Formula  Space group  Theory  ΔH_f [eV atom⁻¹]
CuGePS  R3m, No. 160  DFT-r2SCAN  -0.3